DFT results

Task: estimate the r2SCAN+U, at 0 K, by one route result for lead vanadium oxide (PbV2O6) (space group C2/m).
Answer: spontaneous polarization 0 μC/cm2